Calculated properties

compound & space group & case & theory & remark & direct nonradiative multiphonon hole capture cross section at T = 300 K, initial charge state 0 [cm²] & direct nonradiative multiphonon hole capture cross section at T = 150 K, initial charge state 0 [cm²] & direct nonradiative multiphonon hole capture cross section at T = 450 K, initial charge state 0 [cm²] & direct multiphonon rate coefficient for hole capture at T = 300 K into the defect with initial charge q = 0 [cm³/s] & activation energy of the hole capture cross section near 300 K for charge state 0 [eV] \\
\hline
monoclinic HfO$_{2}$ & P2$_{1}$/c & rhenium substitutional on hafnium (Re$_{\mathrm{Hf}}$), total magnetic moment 2 μB for q = +1 and 3 μB for q = 0 & HSE06 + one-dimensional multiphonon theory & a lower electronic state was found; the host also self-traps holes; from an extrapolated curve; depends on where the coupling is taken; such values missed their lab check badly, and real capture can be far faster & 2.4e-21 & 2e-22 & 2.5e-20 & 1.6e-14 & 0.13 \\